First-principles data

formula, space group, system, theory, remark, defect formation energy [eV]
C1 Ge2 Sn3, No. 156, "neutral Ge on the C site, relative to the pure elements, supercell of 24 atoms", PBEsol, -, -2.76
Hf2ZrTiN4, P2/m, "neutral Hf vacancy (site 2 of 2), 32-atom cell, from the pure elements", SevenNet-0 (machine-learned potential), -, 2.70
Zn3SSeTe, P3m1, "neutral Zn vacancy (next to 3 S and 1 Se), 36-atom cell, from the pure elements", PBE, -, 3.10
Al3 Co1 Cu2, No. 123, "neutral Cu vacancy, relative to the pure elements, supercell of 24 atoms", MACE-MPA-0 (machine-learned potential), -, 0.42
Cd1 Hg1 S1 Te1, No. 156, "neutral Cd vacancy, biaxial ε_∥ = +0.8%, (0001) plane in the ordered lattice's basis, cell size 36 atoms, μ_i at pure-element values", PBE, doubtful: it includes the strain energy of another functional's geometry, 1.69
Ge4 N8 Si1 Sn1, No. 160, "neutral N vacancy (next to 2 Ge, 1 Si and 1 Sn), relative to the pure elements, supercell of 28 atoms", PBEsol, -, 2.37
Fe1 Mn1, No. 221, "neutral Fe on the Mn site, 32-atom cell, Fe-rich growth conditions", LDA, -, 0.05
GeSi3, Pmma, "neutral Ge interstitial, 32-atom cell, Si-rich", LDA, doubtful: it includes the strain energy of another functional's geometry, 3.10
In4 S2 Se1 Te1, No. 156, "neutral In vacancy (site 1 of 4), relative to the pure elements, supercell of 32 atoms", PBE+D3(BJ), -, 1.28
Cd3S2Se, P3m1, "neutral Cd vacancy (next to 3 S and 1 Se), 24-atom cell, from the pure elements", WC, doubtful: it includes the strain energy of another functional's geometry, 3.73
Al2 As1 P1, No. 115, "neutral P vacancy, relative to the pure elements, supercell of 32 atoms", revPBE, doubtful: it includes the strain energy of another functional's geometry, 4.22
ScInSi2O7, C2, "neutral In interstitial, 33-atom cell, from the pure elements", r2SCAN, doubtful, 4.63